Simulation summary

PbTiO3(001) thin-film capacitor (polar tetragonal P4mm phase) with TiN(001) electrodes at zero bias (short circuit), 17 cation planes thick, ending in PbO, rock-salt TiN strained to fit the film, abrupt single-domain model, planes counted from the interface that the polarization points away from
functional: r²SCAN+rVV10
remark: not checked against measurements; the electrode is strained by up to 8.1%
N(EF) in cation plane 7: 0.0015 per eV per cation
N(EF) in cation plane 8: 0.12 per eV per cation
N(EF) in cation plane 9: 0.0014 per eV per cation
N(EF) in cation plane 10: 0.12 per eV per cation
N(EF) in cation plane 11: 0.0021 per eV per cation
N(EF) in cation plane 12: 0.19 per eV per cation

wurtzite-phase AlN(0001) layer between two nickel (110) contacts held at the same potential, MFM stack with abrupt interfaces, single-domain FE of 8 cation layers, FCC nickel strained to the FE lattice, first layer at the contact with P directed away from the metal
functional: r²SCAN+rVV10
remark: not checked against measurements
N(EF) in cation plane 7: 0.0052 per eV per cation
N(EF) in cation plane 8: 0.015 per eV per cation

a shorted capacitor of tetragonal (P4mm) PbTiO3 (001) between Pt(001) electrodes, 17 cation planes thick, ending in TiO2, at -2% biaxial strain, fcc Pt strained to fit the film, abrupt single-domain model, planes counted from the interface that the polarization points away from
functional: r²SCAN+rVV10
remark: not checked against measurements
N(EF) in cation plane 7: 4.1e-07 per eV per cation
N(EF) in cation plane 8: 1.1e-07 per eV per cation
N(EF) in cation plane 9: 1.2e-07 per eV per cation
N(EF) in cation plane 10: 3.4e-07 per eV per cation
N(EF) in cation plane 11: 2.6e-06 per eV per cation
N(EF) in cation plane 12: 8.3e-06 per eV per cation

a shorted capacitor of tetragonal (P4mm) PbTiO3 (001) between V(001) electrodes, 17 cation planes thick, ending in PbO, bcc V strained to fit the film, abrupt single-domain model, planes counted from the interface that the polarization points away from
functional: r²SCAN+rVV10
remark: not checked against measurements; the electrode is strained by up to 7.9%
N(EF) in cation plane 7: 0.00035 per eV per cation
N(EF) in cation plane 8: 0.028 per eV per cation
N(EF) in cation plane 9: 0.00026 per eV per cation
N(EF) in cation plane 10: 0.023 per eV per cation
N(EF) in cation plane 11: 0.00022 per eV per cation
N(EF) in cation plane 12: 0.016 per eV per cation

W/o-Hf0.5Zr0.5O2/W stack in short circuit ((001)-oriented Pca2_1 film, (110)-oriented metal), 8 cation planes thick, ordered alloy, bcc W strained to fit the film, abrupt single-domain model, polarization counted from cubic fluorite, with W in place of all the outermost cations and 1 O added for each outermost cation at its top interface, polarized toward the top interface, planes counted from the interface that the polarization points away from
functional: r²SCAN+rVV10
remark: not checked against measurements
N(EF) in cation plane 7: 0.062 per eV per cation
N(EF) in cation plane 8: 1.2 per eV per cation

tetragonal P4mm BaTiO3(001) ferroelectric capacitor with Al(001) electrodes under short-circuit boundary conditions, 17 cation planes thick, ending in TiO2, fcc Al strained to fit the film, abrupt single-domain model, planes counted from the interface that the polarization points away from
functional: r²SCAN+rVV10
remark: not checked against measurements
N(EF) in cation plane 7: 0.20 per eV per cation
N(EF) in cation plane 8: 0.0028 per eV per cation
N(EF) in cation plane 9: 0.24 per eV per cation
N(EF) in cation plane 10: 0.0037 per eV per cation
N(EF) in cation plane 11: 0.35 per eV per cation
N(EF) in cation plane 12: 0.0054 per eV per cation

wurtzite-phase Al0.67Sc0.33N(0001) layer between two aluminum (111) contacts held at the same potential, 8-cation-layer monodomain film, minority cations ordered in zigzag chains, sharp interfaces, fcc Al electrodes strained to the film lattice, layer index increasing in the direction of the polarization
functional: r²SCAN+rVV10
remark: not checked against measurements; an electrode reconstructed
N(EF) in cation plane 7: 0.0083 per eV per cation
N(EF) in cation plane 8: 0.067 per eV per cation

wurtzite AlN(0001) film sandwiched between Si-terminated NiSi2(001) electrodes under short-circuit conditions, 8 cation planes thick, fluorite-type NiSi2 strained to fit the film, abrupt single-domain model, planes counted from the interface that the polarization points away from
functional: r²SCAN+rVV10
remark: not checked against measurements; an electrode reconstructed
N(EF) in cation plane 7: 0.00097 per eV per cation
N(EF) in cation plane 8: 0.0096 per eV per cation